Computed values

Formula; Case; Method; Remark; ¹¹⁵In nuclear quadrupole coupling constant (C_Q) [MHz]; Asymmetry parameter η of the electric field gradient tensor
amorphous InGaO_x (In/Ga = 3/1); "In atom (bonded to 6 O; 3.04 Å from the defect) at an O vacancy holding two H (charge +2; as one H on metal and a hydroxyl; the missing O was bonded to 1 In and 2 Ga; nearest metals Ga at 1.7 Å, Ga at 2.2 Å, In at 2.4 Å, In at 3.2 Å and Ga at 3.4 Å)"; r2SCAN; "such values missed their lab check, which had only other elements; a learned potential made the glass; includes a lasting rearrangement of the glass"; -209; 0.75